- Mg<sub>3</sub>SeTe<sub>2</sub> (Imm2), +3% [100] uniaxial strain: HSE06+D3(BJ) theoretical minimum direct energy gap 3.132 eV
- rhombohedral BiFeO<sub>3</sub> (R3c): HSE06 hybrid DFT theoretical minimum direct energy gap 3.181 eV, largest on-site spin moment 4.111 Bohr magnetons [measured: ordered moment = 3.75 μB (R3c, for Fe)]